DFT results

DFT (r2SCAN) gives the (11-20) facet of Mg₈LaSb₆ (space group R-3, No. 148) (8.1 Å film) a mean nearest-neighbor separation of 2.846 Å, a height difference between the highest and lowest nuclei in the film of 6.941 Å and a closest atom–atom distance of 2.759 Å.
DFT (r2SCAN) gives the (010) facet of V₃W₃Cr₂ (space group Immm, No. 71) (4.3 Å film) a mean nearest-neighbor separation of 2.386 Å, a height difference between the highest and lowest nuclei in the film of 2.123 Å and a closest atom–atom distance of 2.266 Å.
DFT (PBEsol) gives a (11-20) film of SrAl (about 9 Å thick, with Sn for the outermost Al) a mean nearest-neighbor separation of 2.994 Å, a thickness d from the bottommost to the topmost atom of 7.230 Å and a distance from a substituted site to the nearest host atom in the film of 2.750 Å.
hybrid DFT (HSE06) predicts that the (001) surface of HfS2 (space group Fd-3m) (12.8 Å film) has a mean nearest-neighbor separation of 2.492 Å, a height difference between the highest and lowest nuclei in the film of 10.75 Å and a closest atom–atom distance of 2.429 Å.